- gas-phase ion-pair dissociation e⁻ + SiH(NH₂)₂ → Si(NH₂)₂⁺ + H⁻ + e⁻: ωB97M-V//ωB97X-D3(BJ) (remark: not checked against measurements) thermodynamic threshold (T = 0 K) 9.08 eV